Crystal	Space group	System	Functional	Remark	ΔE_sub [eV]
tetragonal BaCo2Si2	I4/mmm, No. 139	Ga substituting for Si, 1 in 10	PET-OMat-S (machine-learned potential)	-	0.68
W2As3	C2/m	Zn substituting for W (8-fold site), 1 in 12	r2SCAN+SOC	doubtful: it includes the strain energy of another functional's geometry	1.38
tetragonal CdSnZn2Te4	I-4, No. 82	Sb substituting for Cd, 1 in 4	r²SCAN	doubtful	2.27
rhombohedral AuCu	R-3m, No. 166	Pt substituting for Au, 1 in 16	r²SCAN	-	-0.37
orthorhombic PtSi2	Pnnm, No. 58	Al substituting for Si, 1 in 16	GGA-PBEsol	-	0.14
cubic Fr2MoAgBr6	Fm-3m, No. 225	Cs substituting for Fr, 1 in 8	r²SCAN	-	-0.12
tetragonal Al2GeSe	I-42d, No. 122	I substituting for Se, 1 in 10	HSE	doubtful: it includes the strain energy of another functional's geometry	2.50
orthorhombic Mg3V2O8	Cmce, No. 64	Co substituting for vanadium, 1 in 4	HSE	-	8.58
K2LaYO4	P2/m	Rb substituting for K (site 2 of 2), 1 in 8	LDA	doubtful: it includes the strain energy of another functional's geometry	0.28
rhombohedral TiNb3C2N2	R3m, No. 160	O substituting for C (next to 3 Nb and 3 Ti), 1 in 8	GGA-PBEsol	-	-2.84
TiNiAl5	R3m	Cd substituting for Al (site 5 of 5), 1 in 20	mBEEF	doubtful: it includes the strain energy of another functional's geometry	0.75
rhombohedral Mg3Y2Cu	R-3m, No. 166	Co substituting for Cu, 1 in 4	r²SCAN	doubtful	1.12
monoclinic Au6AgSn5	Pm, No. 6	Mg substituting for Ag, 1 in 4	r²SCAN	-	-1.25
tetragonal ZrP2S6	P42/m, No. 84	Sn substituting for P, 1 in 8	HSE	doubtful: it includes the strain energy of another functional's geometry	2.29
GaP	-	Cl substituting for P, 1 in 16	r²SCAN	-	2.44
rhombohedral La6Al7	R-3m, No. 166	Gd substituting for La (16-fold site), 1 in 12	r²SCAN	-	0.17
V-phase Sc2AlSi2	-	Tl substituting for Al, 1 in 6	r2SCAN+SOC	-	1.34
CaGe2O5	P-1	W substituting for Ca, 1 in 4	GGA-PBEsol	-	8.46
tetragonal YZr2N3	I4/mmm, No. 139	O substituting for N (next to 1 Y and 5 Zr), 1 in 15	GGA-PBEsol	doubtful	-1.69
orthorhombic Ta5Si3	Fmmm, No. 69	Co substituting for Si (site 1 of 3), 1 in 12	AM05	doubtful: it includes the strain energy of another functional's geometry	1.77
tetragonal NbSi4C5	I-4m2, No. 119	Ge substituting for C (site 2 of 3), 1 in 25	PET-OMat-S (machine-learned potential)	-	3.58
cadmoselite (CdSe)	-	Si substituting for Se, 1 in 18	r²SCAN	-	4.31
Pd2Si	P31m	Sn substituting for Si (site 2 of 2), 1 in 9	MS1	-	0.34
tetragonal TiCoAl	I4mm, No. 107	Nb substituting for Ti, 1 in 9	GGA-PBEsol	-	0.33